First-principles data

compound	symmetry	case	method	remark	result	observed
FeNi2O4	Fd-3m	+0.5% biaxial strain in the (001) plane	PBEsol	doubtful	mean density of states in a window of roughly ±0.4 eV centred on E_F 0.764 states/eV per atom; strain energy 0.144 meV per atom; ⟨σ_∥⟩ (tension positive) 0.613 GPa	-
TaMo3CN	Cm	+1.5% biaxial strain in the (001) plane	r2SCAN	-	V/N 12.8 Å³ per atom	-
CoIrNiSi6	P3m1	-	r2SCAN	-	E_f -0.44 eV atom⁻¹	-
ZrHfO4	Pnc2	-	HSE06	-	calculated smallest direct gap 6.201 eV	-
SiGe	P-3m1	-	HSE06	-	calculated band-gap energy 0.70 eV	Si0.5Ge0.5 (alloy, amorphous): optical gap = 1.45 eV (film, hydrogenated a-Si,Ge:H, about 50 at.% Ge, glow discharge, Tauc plot)
Sn3Ge4Se7	C2/m	-	PET-OMat-S (machine-learned potential)	without LO-TO splitting	ω_max(Γ) 162 cm^-1	-
TaNbW2Se8	Pmm2	-1.2% biaxial strain in the (010) plane	r²SCAN+D3(BJ)	-	V/N 20.9 Å³ per atom	-
SnZnS2	Pm	-	r²SCANh	doubtful: the step to a band edge, which was taken from another method's bands, may not hold here	calculated band-gap energy 0.42 eV	-
HfZrSe2Te2	-	sheet, +1% uniaxial strain along a shortest lattice vector	PBE	-	mean density of states in a window of roughly ±0.2 eV centred on E_F 0.158 states/eV per atom; strain energy 0.638 meV per atom; 2D uniaxial stress σ (positive in tension) 0.421 N/m	-
SnSi2Ge3	Imm2	-	PBEsol	-	E_f 0.04 eV atom⁻¹	-
MnCoB2	I-4m2	-	PBE	-	mean density of states in a window of roughly ±0.2 eV centred on E_F 0.623 states/eV per atom; DOS spin polarization near E_F 27.46 %; highest spin magnetic moment among all atomic sites 1.679 μ_B	-
SiSn	P63mc	-0.5% biaxial strain in the (0001) plane	optB88-vdW	-	lowest zone-centre optic mode frequency (negative when imaginary) 39.41 cm^-1	-